DFT results

1. Cu$_2$Ga$_4$Mg (C2/m, #12): r2SCAN width of hyperbolic range 0.00 eV, mean interband ε2 from 800 to 2500 nm 60
2. F$_{12}$ThZr$_2$ (C2/m, #12): r2SCAN mean Bader basin volume (Th) 16.0 Å³, mean Bader basin volume (Zr) 9.5 Å³, mean Bader basin volume (F) 13.9 Å³
3. Bi$_2$STe$_2$ (P2$_1$/m, #11): r²SCAN+rVV10 distance to the next valence band 0.04 eV
4. YNi3Al2 (P6/mmm): r2SCAN nearest neighbours (Ni–Al) 2.42 Å, nearest neighbours (Ni–Ni) 2.47 Å, nearest neighbours (Y–Ni) 2.76 Å, nearest neighbours (Y–Al) 3.04 Å